| Crystal | Symmetry | Case | Theory | Remark | Result |
|---|---|---|---|---|---|
| an isolated pair of neutral K atoms | - | lowest electronic state found, the interaction energy over the bare nuclei's repulsion | scalar-relativistic r²SCAN | not checked against measurements | screening function (3 Å apart) 4.47e-05; screening function (3.25 Å apart) -8.72e-05 |
| ligand-exchange pathway from Ga(CH3)3 + TiCl4 to Ga(CH3)2Cl + Ti(CH3)Cl3 in the gas phase | - | - | ωB97X-D3(BJ) | - | transition-state entropy at 298 K and 1 bar (relative to the separated reactants, singlet path, step 1 of 2) -197.0 J/(mol K); zero-point contribution to the transition-state enthalpy (relative to the separated reactants, singlet path, step 1 of 2) 9.0 kJ/mol |
| an O vacancy with added NH near the interface of amorphous Al2O3 on bixbyite In2O3(001) | - | 0.1 Å into the amorphous Al2O3 from interface 1 | HSE06 | one site in one model | net spin moment (charge state +1) 1 μB; largest Hirshfeld spin of one atom, on O (charge state +1) 0.79 μB |
| reaction cod* → cyclo[CH2CH2CHCHCH2CHCHCH]* + H* on Si-terminated PtSi(011) (axes b < a < c) | - | cod: 1,5-cyclooctadiene | harmonic transition-state theory on optB88-vdW//rev-vdW-DF2 | the same calculation in rev-vdW-DF2 missed its lab check on barriers | log10 of the forward rate constant in s⁻¹ (200 °C) 0.8; log10 of the forward rate constant in s⁻¹ (300 °C) 2.8; log10 of the forward rate constant in s⁻¹ (400 °C) 4.2; log10 of the reaction probability per collision from the gas (300 °C) 0.0 |
| zinc-blende AlAs | - | Mg interstitial, with the pure elements as reservoirs | HSE06 | a lower state may be missing; not checked against measurements | formation energy with Fermi level in mid gap 1.21 eV; most stable charge with Fermi level in mid gap 2 e; formation energy with Fermi level at valence band top (charge +2) -0.88 eV |
| Ga in place of one Si atom 0.4 Å below the Si-terminated NbSi2(10-12) surface | - | - | rev-vdW-DF2 | - | height of Ga above the clean surface's top atoms -0.21 Å; displacement of Ga from the lattice site 0.19 Å; distance from Ga to the nearest Si 2.59 Å; distance from Ga to the nearest Nb 2.80 Å; Bader charge of Ga -0.11 e; largest displacement of a host atom 0.06 Å |
| Ga3Lu | Pm-3m | - | r²SCAN+SOC + Boltzmann transport | the same calculation in r2SCAN missed its lab check | phonon-limited resistivity at 295 K 12.9 μΩ cm; phonon-limited resistivity at 373 K 16.3 μΩ cm; phonon-limited resistivity at 673 K 28.6 μΩ cm |
| barium-doped Hf0.5Zr0.5O2 in the polar Pca2_1 phase, Ba on 3.12% of cation sites with compensating V_O on 1.56% of O sites | - | (001) film at -3% biaxial strain, one quasi-random Zr16Hf15BaO63 cell | HSE06 on r²SCAN+rVV10 geometries | not checked against measurements | calculated band gap (counting any defect levels) 5.5 eV |
| gaseous Mo(acac)2⁻ | - | quartet, rearranged, anion of: bis(acetylacetonato)molybdenum | PBE0-D3(BJ)//ωB97X-D3(BJ) | the doublet is spin-contaminated, so the true gap may differ much; a ground state's spin is unsure | electronic energy of the doublet relative to the quartet -0.02 eV |
| CNTi2 | I4_1/amd | Ru_i migration, an ordered alloy | PBEsol on r²SCAN geometries | not checked against measurements | migration barrier (along [100]) 0.80 eV; migration barrier (in all three dimensions) 0.99 eV; solution energy at the highest saddle (against bulk Ru) 9.71 eV |
| amorphous InGaZnO4 (cooled at 270 K/ps) | - | O atom (bonded to 1 In, 1 Ga and 1 Zn; 3.79 Å from the defect) at an O vacancy (charge 0; the missing O was bonded to 2 In, 1 Ga and 1 Zn; nearest metals Zn at 1.8 Å, In at 1.9 Å, In at 2.7 Å, Ga at 3.3 Å and Ga at 3.5 Å) | HSE06 on r²SCAN geometries | such values missed their lab check; a learned potential made the glass; includes a lasting rearrangement of the glass | quadrupole coupling C_Q of ¹⁷O 3.63 MHz |
| amorphous oxide with a metal composition of In:Ga:Zn = 1:2:1 | - | O atom (bonded to 1 In and 2 Ga; 3.50 Å from the defect) at interstitial H (charge -1; as a hydroxyl; nearest metals Zn at 2.5 Å, Zn at 2.5 Å, Zn at 2.5 Å, Ga at 3.2 Å and Ga at 3.2 Å) | r2SCAN | not checked against measurements; a learned potential made the glass; metals trap two of the electrons, and in HSE06 such forms are almost never as stable as charge +1; includes a lasting rearrangement of the glass; without the cell's charged background, about 0.2 eV higher per unit of positive charge; with the core hole its sign may differ | initial-state O 1s binding-energy shift (relative to its element's mean in the defect-free film) 0.12 eV; initial-state O 1s binding-energy shift (relative to the same atom without the defect) 0.01 eV |